* a-InGaZnO4 (low density, 5.53 g/cc), O atom (bonded to 1 In and 2 Ga; 3.11 Å from the defect) at an O vacancy holding one H (charge -1; as H on metal; the missing O was bonded to 1 In and 2 Ga; nearest metals Ga at 1.6 Å, In at 2.3 Å, Ga at 2.6 Å, Zn at 3.5 Å and Ga at 3.5 Å): LAK on r²SCAN geometries (remark: such values missed their lab check; a learned potential made the glass; metals trap two of the electrons, and in HSE06 such forms are almost never as stable as charge +1; includes a lasting rearrangement of the glass) nuclear quadrupole coupling constant C_Q of ¹⁷O 2.95 MHz